First-principles data

MgGa2SnAs4 [I-42m] by r²SCAN and r²SCAN+rVV10 → largest Pockels coefficient 3.26 pm/V, largest n3r 119 pm/V, largest n3r over the permittivity along the field 8.93 pm/V
Y5AgSe8 [F-43m] by r²SCAN and r²SCAN+rVV10 → largest Pockels coefficient 0.18 pm/V, largest n3r 2.61 pm/V, largest n3r over the permittivity along the field 0.22 pm/V, refractive index 2.458
CuScS2 [P3m1] by r²SCAN → largest Pockels coefficient 5.11 pm/V, largest n3r 146 pm/V, largest n3r over the permittivity along the field 12.2 pm/V
AgAlSeS [Cc] by r²SCAN → largest Pockels coefficient 2.59 pm/V, largest n3r 35.7 pm/V, largest n3r over the permittivity along the field 4.35 pm/V